Computed values

Ir (space group Fm-3m), free-standing 1.77 nm thick (110) film, 13 atomic layers, 300 K, current along [001]; PBEsol on rescaled r2SCAN geometries (remark: not checked against measurements); ballistic conductance divided by width (G_b/W): 27.8 G₀/nm; ballistic conductance per unit cross-sectional area: 1.22 ×10¹⁵ S/m²; Sharvin conductance per unit area relative to the bulk value: 0.593; conductivity normalised by its bulk value at the same constant τ: 0.353
5-atom copper cluster supported on hydroxylated α-Al₂O₃(0001) bearing 15.3 bridging OH per square nanometre, most stable structure that is 3D or stands on the surface; r2SCAN+rVV10; closest Cu···Cu contact within the cluster: 2.24 angstrom; nearest-neighbor distance to a surface O atom: 1.94 angstrom; sum of the Bader charges of the cluster atoms: 0.02 e; Hirshfeld-partitioned net spin moment on the supported cluster: 0.9 μB; adhesion energy from a single-point free-cluster reference at the supported geometry (positive if bound): 2.87 eV